Calculated properties

orthorhombic La2AuZn3 (Fmmm, no. 69), (111) slab
functional: r²SCAN
non-dissociative NH3 adsorption energy with the r2SCAN functional: -0.79 eV

rhombohedral KMg2Cd2As3 (R-3m, no. 166), (10-14) slab
functional: r²SCAN
non-dissociative NH3 adsorption energy with the r2SCAN functional: -1.00 eV

orthorhombic TiCoSi (Pnma, no. 62), (101) slab
functional: r²SCAN
non-dissociative NH3 adsorption energy with the r2SCAN functional: -1.28 eV

tetragonal MnCuAl2 (P4/mmm, no. 123), (102) slab
functional: r²SCAN
non-dissociative NH3 adsorption energy with the r2SCAN functional: -0.64 eV